Computed values

PET-OMAD-S (machine-learned potential) run on In4Ga2P3Sb3 (P3m1) finished: E_f = -0.13 eV/atom